tetragonal Ag2CuPSe4(1 1 0) slab (I-4), top layer Se, then AgP, from the bulk band edges; DFT (r2SCAN); IP: 5.83 eV
monoclinic Cu2CdGeSe3S(0 0 1) slab (Cm), top layer a half layer of Cu, then 2 Se, from the bulk band edges; DFT (r2SCAN); IP: 4.73 eV
tetragonal MgZrNi2Bi2(0 0 1) slab (I-42d), top layer a half layer of Ni, then MgZrBi2, from the bulk band edges; hybrid DFT (HSE06); IP: 3.70 eV
α-AgSbS2 (C2/c), (102) surface, ending in S over S and Ag2Sb2, from the bulk band edges; DFT (r2SCAN); IP: 5.69 eV